First-principles data

| formula | space group | system | functional | remark | result |
|---|---|---|---|---|---|
| tin germanide Sn3Ge5 | No. 8 | (001) in-plane biaxial strain of +3%, no out-of-plane cell relaxation | r²SCAN | - | computed E_gap 0.00 eV |
| Ag2Ga2SSe3 | No. 5 | - | N12 | without LO-TO splitting | top zone-centre optical mode 332 cm^-1 |
| Ag2CaPbCl6 | R3 | - | PBEsol | - | VRH shear modulus G 6.49 GPa; polycrystalline Young's modulus (Hill) 18.44 GPa; elastic constant C11 47.73 GPa; elastic constant C12 34.95 GPa; elastic constant C13 34.57 GPa; elastic constant C33 43.38 GPa |
| titanium zinc silicide Ti3Zn2Si | No. 123 | - | PBEsol | - | B0 128 GPa |